Computed values

When hexagonal CaY$_{2}$Ga$_{6}$ (#191) is calculated with DFT (r2SCAN), the density is 5.49 g/cm³, the energy above competing phases is 16 meV/atom, the cohesive energy is 3.74 eV/atom and the states at Fermi level is 0.37 per eV per atom.
When a dilute Sb solute in orthorhombic HfGe (#62) is calculated with DFT (r2SCAN), the heat of solution of Sb is 1.30 eV, the heat of solution of Sb at saturation is 1.47 eV and the change of volume by one atom of Sb is 9.4 Å³.
When the (1-10) surface of MoIn3Al8Sb12 (P1) is calculated with r2SCAN+rVV10, the surface energy is 0.73 J/m2.
We ran DFT (r2SCAN) on triclinic MoSb$_{2}$O$_{6}$ (#2) and found that its formation energy is -1.73 eV/atom.
We ran r2SCAN+rVV10 on anti-ThCr2Si2-type La$_{2}$BiO$_{2}$ and found that its bulk modulus is 67 GPa.
When Cd2Ta2O7 (Fd-3m) is measured, the band gap is 3.35 eV. When pyrochlore cadmium pyrotantalate is calculated with hybrid DFT (HSE06), the calculated band gap is 3.66 eV.
When orthorhombic Sc$_{11}$Ga$_{20}$TcO$_{48}$ (#22) (spin-unpolarized) is calculated with DFT (r2SCAN), the density is 5.38 g/cm³ and the cohesive energy is 5.65 eV/atom.
We ran DFT (PBEsol) on hexagonal Hf$_{5}$Al$_{3}$N (#193) and found that its formation energy is -0.70 eV/atom.
When tetragonal BaMnAsF (#129) is calculated with r2SCAN+rVV10, the calculated band gap is 1.27 eV.
We ran DFT (PBEsol) on monoclinic FeCo$_{3}$B$_{4}$ (#6) and found that its bulk modulus is 325 GPa.
When CaRhBi2 (P4/nmm) is calculated with DFT (LDA), the shear modulus is 27 GPa and the Young's modulus is 70 GPa.
When triclinic Sr$_{8}$CaHg$_{7}$S$_{16}$ (#2) is calculated with HSEsol, the formation energy is -1.38 eV/atom.